1. ordered Sn0.125Ge0.875Se0.625Te0.375 (Pm): LDA harmonic mean of the directional hole effective masses 0.307 mₑ